{"compound": "CoAu3Zn4", "space_group": "P4/mmm", "method": "r2SCAN", "mean Bader charge (Co) [e]": -0.03, "mean Bader charge (Au) [e]": -0.62, "mean Bader charge (Zn) [e]": 0.48}
{"compound": "orthorhombic Ca₃Rh₄P₄", "space_group": "Immm", "method": "r2SCAN", "mean Bader charge (Ca) [e]": 1.41, "mean Bader charge (Rh) [e]": -0.50, "mean Bader charge (P) [e]": -0.56}
{"compound": "orthorhombic MgPdGa₄", "space_group": "Cmcm", "method": "r2SCAN", "mean Bader charge (Mg) [e]": 1.59, "mean Bader charge (Pd) [e]": -1.32, "mean Bader charge (Ga) [e]": -0.07}
{"compound": "monoclinic Ba₃PdAs", "space_group": "P2₁/c", "method": "r2SCAN+rVV10", "mean Bader charge (Ba) [e]": 1.11, "mean Bader charge (Pd) [e]": -1.46, "mean Bader charge (As) [e]": -1.87}